Compound  Symmetry  Theory  Result
CoNiSi4  I4_1/amd  rev-vdW-DF2  computed energy gap 0.0 eV
Co4Pd  Immm  EAM (force field)  volume per atom 12 Å^3/atom